Simulation summary

the silver aluminum oxide Ag3Al7O12 [P-31m, no. 162] was studied in r2SCAN, where its density equals 5.25 g/cm³ and its cohesive energy equals 5.71 eV/atom. The (100) surface plane of cesium potassium arsenide CsK2As [Fm-3m, no. 225] was studied in r2SCAN+rVV10, where its surface energy equals 0.36 J/m². CuNi3O4 [C2/m] was studied in r2SCAN+U, where its formation energy equals -1.11 eV per atom. Within r2SCAN, Ti2TaVN6 [C2/m] is found to have a volume of 13.0 Å³ per atom. Li2Mn2Te3 [P-3m1] was studied in HSE06, where its theoretical least direct gap equals 2.92 eV. Within r2SCAN, Mg3Fe2H14 [P-4] is found to have a theoretical band gap of 2.61 eV. intermetallic TaPtCu [Pnma, no. 62] was studied in r2SCAN, where its theoretical band gap equals 0.00 eV. Within r2SCAN+rVV10, Be(PF6)F [R-3, no. 148] is found to have a formation energy of -3.00 eV per atom. Within r2SCAN+rVV10, In2GeTe4 [P1, no. 1] is found to have a density of 5.78 g/cm³, an energy above competing phases of 86 meV/atom and a cohesive energy of 3.01 eV/atom. the zinc gallium selenide ZnGaSe2 [Pm, no. 6] was studied in r2SCAN+rVV10, where its density equals 5.15 g/cm³, its energy above competing phases equals 51 meV/atom and its cohesive energy equals 3.23 eV/atom. Within r2SCAN+rVV10, CrTeI [I41md, no. 109] is found to have a largest atomic moment of 3.21 μB, a magnetisation of 0.40 T and a lead of parallel spins over the best other order of 17 meV per magnetic atom. the copper mercury nickel oxide CuHg2NiO4 [P2/c, no. 13] was studied in a test of r2SCAN's magnetic order (no splitting calculated), where its mean altermagnetic splitting in HSE06 equals 0.000 eV. intermetallic CoNi [P-3m1, no. 164] (double counting: fixed, bands: pbesol, kelvin: 600) was studied in PBEsol+DMFT at 600 K with a fixed double counting, paramagnetic, where its paramagnet's gap by DMFT equals 0.0 eV, its mass enhancement by DMFT equals 2.04, its electronic heat capacity coefficient γ by DMFT, per formula unit equals 23.5 mJ/(mol K²), its paramagnet's largest lasting local moment along one axis by DMFT equals 0.78 μB and its largest instantaneous local moment along one axis by DMFT equals 1.63 μB. Within r2SCAN, the protactinium aluminum carbide Pa2AlC2 [I4/mmm, no. 139] is found to have a bulk modulus of 160 GPa. the zinc indium nitride Zn3In2N4 [I4/mmm, no. 139] was studied in r2SCAN, where its volume equals 14.3 Å³ per atom. the strontium yttrium oxide Sr2Y2O5 [Cmcm, no. 63] was studied in r2SCAN, where its density equals 5.16 g/cm³, its energy above competing phases equals 42 meV/atom and its cohesive energy equals 6.33 eV/atom. cubic pyrochlore Bi2Ti2O7 was studied in r2SCANh, where its theoretical least direct gap equals 3.78 eV, its theoretical band gap with spin-orbit coupling equals 3.31 eV, its density equals 7.63 g/cm³ and its energy above competing phases equals 61 meV/atom. Experimentally, it has a band gap of 2.8 eV (pyrochlore, approximate). PbGe2O6 [P-31m, no. 162] was studied in AFQMC on cohesion (against r2SCAN), where its correction by AFQMC to the cohesive energy equals 0.08 eV per atom. Within r2SCAN+rVV10, the (111) surface plane of InGaSnGe2Te [Pmma, no. 51] is found to have a surface energy of 0.78 J/m². Within r2SCAN, AlZrBO5 [C2/c] is found to have a formation energy of -3.18 eV per atom. Within r2SCAN+rVV10, the (110) surface plane of rhodium tungsten oxide Rh2WO6 [P42/mnm, no. 136] is found to have a surface energy of 1.58 J/m². the hafnium oxide Hf2O3 [P42/nmc, no. 137] was studied in r2SCAN, where its theoretical band gap equals 0.00 eV. Within r2SCAN+rVV10, the (10-10) surface plane of titanium niobium telluride TiNb4Te8 [P63/mmc, no. 194] is found to have a surface energy of 0.69 J/m². Within r2SCAN+rVV10, GeS [R-3m] is found to have a shear modulus of 23 GPa and a Young's modulus of 56 GPa. HgZnSeI2 [Cm, no. 8] was studied in r2SCAN, where its magnetic moment equals 0.00 μB per atom. the cobalt manganese oxide Co3MnO4 [Pmn21, no. 31] was studied in r2SCAN+U, where its density equals 5.01 g/cm³ and its energy above competing phases equals 8 meV/atom. MnPtSb [F-43m] was studied in r2SCAN, where its formation energy equals -0.61 eV per atom. Within r2SCAN, Ru2WO6 [P21/c] is found to have a magnetic moment of 0.22 μB per atom. The (121) surface plane of yttrium rhenium nitride YReN3 [Pnma, no. 62] was studied in r2SCAN, where its work function equals 4.27 eV. Within r2SCAN, SrV2O4Se2 [P4mm, no. 99] is found to have a density of 4.96 g/cm³, an energy above competing phases of 211 meV/atom, a cohesive energy of 5.16 eV/atom and a states at Fermi level of 0.49 per eV per atom. the nickel palladium oxide NiPd2O5 [P-3, no. 147] was studied in r2SCAN+U+rVV10 (remark: the magnetic order is undecided), where its magnetic moment equals 0.08 μB per atom. Within r2SCAN, Ra2SiO4 [C2/c] is found to have a mass that the first step takes up from ice of 13.2 %.